{"formula": "TiMo5Ge2", "sg": "P-4m2, no. 115", "xc": "r2SCAN-L", "remark": "doubtful: it includes the strain energy of another functional's geometry", "formation energy from the elements [eV per atom]": -0.24}
{"formula": "CuPt4Ag3", "sg": "P3m1, no. 156", "xc": "MS-B86bl", "remark": "doubtful: it includes the strain energy of another functional's geometry", "formation energy from the elements [eV per atom]": 0.04}
{"formula": "PbZnS2O8", "sg": "P-3", "xc": "DFT-LDA", "remark": "doubtful: it includes the strain energy of another functional's geometry", "formation energy from the elements [eV per atom]": -1.75}
{"formula": "Zr2N2O", "sg": "I4/mmm, no. 139", "xc": "GGA-PBEsol", "formation energy from the elements [eV per atom]": -2.23}